| formula | symmetry | case | theory | remark | result |
|---|---|---|---|---|---|
| a-InGaZnO4 cooled at a rate of 3 × 10¹² K/s | - | Zn atom (bonded to 4 O at 1.90 to 2.11 Å), undefected host, quenched structure no. 1 | HSE06 on r2SCAN geometries | such values missed their lab check; a learned potential made the glass | electric quadrupole interaction constant C_Q(⁶⁷Zn) 25.9 MHz |
| HfN(100) slab with Hf/N termination and a CO adsorbate layer | - | cell cross-section 1.03 nm^2 | r2SCAN+rVV10//rev-vdW-DF2 | not checked against measurements | mean adsorption energy per adsorbate at 11.7 per nm² (negative values mean binding) -1.10 eV; mean adsorption energy per adsorbate at 13.6 per nm² (negative values mean binding) -0.97 eV; mean adsorption energy per adsorbate at 14.6 per nm² (negative values mean binding) -0.90 eV |
| magnesia | Fm-3m, No. 225 | germanium-for-magnesium substitution, defect charge of +2 | r2SCAN meta-GGA | - | nearest-neighbor Ge–O distance (6 O atoms) 1.94 angstrom; Ge–O bond-stretching stiffness for each of the 6 O atoms closest to Ge 5.3 eV/Å² |
| model SiOCH: methylated a-SiO2, 2.8 Si-CH3 nm⁻², 1.4 OH nm⁻² | - | reaction [C5H7O2]* + MoO2Cl2 → Cl* + [C5H7O2]MoO2Cl* at a full inhibitor layer of acetylacetone (enol) (bound by Hacac + OH* → C5H7O2* + H2O; 0.7 per nm²), simulation cell cross-section 1.45 nm² | ωB97M-V//r2SCAN+rVV10 | not checked against measurements; one patch of a glass that a learned potential made; the slab may have a lower form | ΔE_rxn (separated reactants → adsorbed products) 0.86 eV |
| non-crystalline In–Ga–Zn oxide with [In]:[Ga]:[Zn] = 3:1:2 | - | Ga atom (bonded to 4 O at 1.81 to 1.90 Å), undefected host, quenched structure no. 5 | HSE06 on r2SCAN geometries | such values missed their lab check; a learned potential made the glass | ⁷¹Ga quadrupolar coupling constant C_Q -13.4 MHz |
| wurtzite gallium(III) nitride | - | hydrogen-boron pair (H_i–B_Ga), charge +1, Cs symmetry, local vibrational mode: the 3rd highest of 13 | HSE06 at r2SCAN's lattice | - | vibrational frequency in the harmonic approximation 955 cm^-1 |
| silicon | Fd-3m, No. 227 | Si primary knock-on atom (PKA), 144-atom simulation box at 0 K, one trajectory at recoil energy 14.3 eV, 4 bonded Si neighbours, knock-on along [-0.6 1 -0.49] at 18° to the direction towards one of them, Si atom 2.2 Å forward along the recoil axis and 0.7 Å off it | r2SCAN molecular dynamics | - | kinetic energy of the primary knock-on atom at 3.43 fs 13.29 eV; kinetic energy of the primary knock-on atom at 5.82 fs 11.04 eV; kinetic energy of the primary knock-on atom at 8.52 fs 7.18 eV; kinetic energy of the primary knock-on atom at 12.06 fs 3.07 eV; kinetic energy of the primary knock-on atom at 17.61 fs 1.92 eV; kinetic energy of the primary knock-on atom at 25.41 fs 1.30 eV |
| bulk solid ZrF4 | C2/c | etch reaction ZrF4(s) + Hdmae(g) → ZrF3(dmae)(g) + HF(g) (dmae = 2-dimethylaminoethoxide) | r2SCAN+rVV10 | - | overall reaction energy per removed atom 2.30 eV |
| diamond (carbon) | - | migration of the iron interstitial, path: the lowest for long-range travel, charge 0 | r2SCAN meta-GGA | - | E_mig 1.10 eV |
| w-Al0.75Sc0.25N:Gd with Gd at 8.33% of cation sites | - | fully relaxed, single Al32Sc12Gd4N48 SQS | r2SCAN+rVV10 | this method missed its lab check | electromechanical coupling factor kt² 16.5 % |
| initially unpassivated nickel (110) surface with hydrogen adsorbed to an areal density of 5.9 atoms/nm² | - | 0.68 nm^2 surface supercell | r2SCAN+rVV10 | from a provisional projection; its electronic state is in doubt | back-bond strength as mean ICOHP before modification, Ni–Ni bonds that stay intact at surface Ni bonding to 1 added H -1.05 eV; ⟨ICOHP⟩ of intact Ni–Ni backbonds, after modification, surface Ni with 1 added H -0.98 eV |
| baddeleyite-type hafnia | - | strontium-for-hafnium substitution | r2SCAN meta-GGA | - | shortest Sr–O bond length, q = +2 2.30 angstrom; distance of the Sr atom from the lattice site, charge +2 0.77 angstrom; shortest Sr–O bond length, q = 0 2.28 angstrom; distance of the Sr atom from the lattice site, charge 0 0.19 angstrom; shortest Sr–O bond length, q = -1 2.27 angstrom; distance of the Sr atom from the lattice site, charge -1 0.16 angstrom |
| gas-phase dissociative ionization e⁻ + Co(MeCp)2 → Co(MeCp) + MeCp⁺ + 2 e⁻ | - | - | B2GP-PLYP-D3(BJ)//ωB97X-D3(BJ) | not checked against measurements; a ground state's spin is unsure | thermochemical threshold Eth(0 K) 11.69 eV |
| gaseous Ni(vtms)(CO) | - | name: carbonyl(vinyltrimethylsilane)nickel | ωB97M-V//ωB97X-D3(BJ) | not checked against measurements | adiabatic IE with rearrangement upon ionization 6.39 eV |
| gaseous PH2(SiMe3) | - | name: (trimethylsilyl)phosphine | ωB97X-D3(BJ) | - | net atomic charge of phosphorus in the Hirshfeld scheme -0.08 e; partial charge (Hirshfeld) per terminal H on the central P 0.00 e; Hirshfeld charge on the trimethylsilyl ligand 0.09 e |
| fluorinated (0001)-oriented alpha-phase Al2O3, fluorine areal density 10.2×10¹⁴ cm⁻² | - | reaction Al* + 3 F* + 2 Hacac(g) → Al vacancy + AlF(acac)2(g) + 2 HF(g) at a top Al atom (originally bonded to 3 F and 3 O), after surface restructuring, in a cell of 1.37 nm² | r2SCAN+rVV10 | this method missed its lab check on which materials etch; the starting site has a lower form; the surface has many rebuilt forms, and lower ones may exist | overall reaction energy per removed atom 3.62 eV |